According to r2SCAN, hexagonal Lu5Ge3 (P63/mcm) has a lattice constant a of 8.242 Å and a lattice constant c of 6.189 Å. In the lab, Lu5Ge3 (P63/mcm) shows a = 8.24, c = 6.17 Å (hexagonal).